DFT results

BaCaMo2O8 (I-4) / mBJ (remark: doubtful) / effective mass of electrons 4.38 m₀
ScSiSe3 (R-3), sheet, 2 layers / DFT-r2SCAN / effective mass of electrons 0.61 m₀